* zinc- and tin-codoped wurtzite AlN, with 8.33% and 8.33% of cation sites occupied, respectively, unstressed, one Al₄₀Zn₄Sn₄N₄₈ SQS, uniform polarity inversion across the flat-layer hexagonal state: r²SCAN+rVV10 (remark: not checked against measurements) polarization switching barrier 259.9 meV per formula unit, relative energy of the reversed state (initial state = 0, dopants not redistributed) 2.7 meV per formula unit, Ps = ΔP/2 along the c axis 131.5 μC/cm2
* ordered Mg₀.₅Zn₀.₅O (Pmc2₁), Ba substitutional on Zn, ordered alloy: r²SCAN with HSE06 band edges max. stable charge state q 1 e, lowest stable charge state 0.00 e